{"formula": "Cs2Al2SiAs4", "sg": "P42/mcm", "xc": "r2SCAN+rVV10", "magnetic moment per atom [μB per atom]": 0.00}
{"formula": "Cs2MnSnTe4", "sg": "Fddd", "xc": "GGA-PBE", "magnetic moment per atom [μB per atom]": 0.00}
{"formula": "K4Ag2O", "sg": "I4/mmm", "xc": "r²SCAN", "magnetic moment per atom [μB per atom]": 0.00}
{"formula": "LaBiTe", "sg": "P4/nmm", "xc": "r2SCAN+rVV10", "magnetic moment per atom [μB per atom]": 0.00}